Computed values

| Crystal | Symmetry | Case | Method | Result |
|---|---|---|---|---|
| ordered In0.75Ga0.25P0.25Sb0.75 | R3m | at 1 GPa | OFR2 | density of states within about 0.2 eV of the Fermi level 0.036 states/eV per atom |
| Zr6RhSn | Pm-3 | - | hybrid DFT (HSE06) | volume 21.0 Å³ per atom |
| AlB2-type ScB2 | - | +0.8% biaxial strain in the (0001) plane | DFT (LDA) | density of states within about 0.2 eV of the Fermi level 0.304 states/eV per atom; mean Fermi velocity 6.035 10⁵ m/s; energy relative to the unstrained cell 2.146 meV/atom; mean in-plane stress, positive in tension 4.365 GPa |
| PbNbO3 | Pm-3m | - | DFT-PBEsol | calculated band gap 0.00 eV |
| Li2CdSnBr6 | R3 | +1.5% biaxial strain in the (10-10) plane | EV93 | calculated band gap 2.70 eV |
| Ru2CuZn | P4mm | - | DFT-PBEsol | energy of formation 0.01 eV per atom |
| Sc2Mn3Fe | R-3m | - | DFT-PBEsol | volume 13.4 Å³ per atom |
| LaNi2B2C | I4/mmm | - | PBEsol+DMFT | largest lasting moment of a d shell in the paramagnet 0.057 μB; largest instantaneous moment of a d shell 1.024 μB; mass enhancement of the quasiparticles 1.171 |